[r²SCAN+rVV10] unsupported (100) thin film of fluorite-structured CeO2 (Fm-3m) with 6 cation layers, HF coverage of 1 per 29 Å² on each side (remark: not checked against measurements): mean cation–anion bond length in cation layer 1 (numbered from the surface, average of the two faces) = 2.289 Å, mean cation–anion bond length in cation layer 2 (numbered from the surface, average of the two faces) = 2.345 Å, mean cation–anion bond length in cation layer 3 (numbered from the surface, average of the two faces) = 2.349 Å
[r²SCAN+rVV10] a free-standing (100) film of 8 cation layers cut from tetragonal (P42/nmc) Hf0.5Zr0.5O2, indexed on a 3.6 × 3.6 × 5.2 Å cell, Hf and Zr in alternate planes, with 3 HF taken up on each face per 37 Å² cell (remark: not checked against measurements; it may have no barrier to the lower form; sensitive to the arrangement of H; only metastable): average bond distance in metal layer 1 counting from the face with the higher vacuum energy = 2.074 Å, average bond distance in metal layer 2 counting from the face with the higher vacuum energy = 2.152 Å, average bond distance in metal layer 3 counting from the face with the higher vacuum energy = 2.158 Å, average bond distance in metal layer 4 counting from the face with the higher vacuum energy = 2.148 Å, average bond distance in metal layer 5 counting from the face with the higher vacuum energy = 2.130 Å, average bond distance in metal layer 6 counting from the face with the higher vacuum energy = 2.123 Å
[r²SCAN+rVV10] free-standing (110)-cut membrane of rutile-structured TiO2 (P42/mnm) comprising 4 cationic layers, 2×1 cell of 38 Å² with 1 (O → 2 Cl) exchanges per face (remark: not checked against measurements): mean cation–anion bond length in cation layer 1 (numbered from the surface, average of the two faces) = 1.981 Å, mean cation–anion bond length in cation layer 2 (numbered from the surface, average of the two faces) = 1.948 Å
[r²SCAN+rVV10] substrate-free film of 6 cation layers cut parallel to (0001) from a wurtzite-type GaN crystal (P63mc), 2×2 surface unit cell (35 Å²) with 2 each of NH2⁻ and H⁺ adsorbed on the positive and negative sides, respectively (remark: not checked against measurements): average bond length in cation layer 1 from the positive polar surface = 1.941 Å, average bond length in cation layer 2 from the positive polar surface = 1.933 Å, average bond length in cation layer 3 from the positive polar surface = 1.939 Å, average bond length in cation layer 4 from the positive polar surface = 1.939 Å, average bond length in cation layer 5 from the positive polar surface = 1.938 Å, average bond length in cation layer 6 from the positive polar surface = 1.922 Å
[r²SCAN+rVV10] free-standing α-Ga2O3(10-10) slab (corundum, R-3c) with 10 cation layers, top and bottom surfaces each with 3 H2O added per 67 Å², Miller indices of the 5.0 × 5.0 × 13.4 Å cell (remark: not checked against measurements): mean cation–anion bond length in cation layer 1 (numbered from the surface, average of the two faces) = 1.945 Å, mean cation–anion bond length in cation layer 2 (numbered from the surface, average of the two faces) = 1.973 Å, mean cation–anion bond length in cation layer 3 (numbered from the surface, average of the two faces) = 1.976 Å, mean cation–anion bond length in cation layer 4 (numbered from the surface, average of the two faces) = 1.986 Å, mean cation–anion bond length in cation layer 5 (numbered from the surface, average of the two faces) = 1.983 Å
[r²SCAN+rVV10] a free-standing (001) film of 6 cation layers cut from α-PbO2-type (Pbcn) GeO2, indexed on a 4.3 × 5.3 × 4.8 Å cell, 2×1 cell, with 2 HF taken up on each face per 46 Å² cell (remark: not checked against measurements): mean cation–anion bond length in cation layer 1 (numbered from the surface, average of the two faces) = 1.866 Å, mean cation–anion bond length in cation layer 2 (numbered from the surface, average of the two faces) = 1.887 Å, mean cation–anion bond length in cation layer 3 (numbered from the surface, average of the two faces) = 1.892 Å
[r²SCAN+rVV10] free-standing (101)-cut membrane of rutile-structured SnO2 (P42/mnm) comprising 2 cationic layers, nothing adsorbed on either face (remark: not checked against measurements): mean cation–anion bond length in cation layer 1 (numbered from the surface, average of the two faces) = 2.039 Å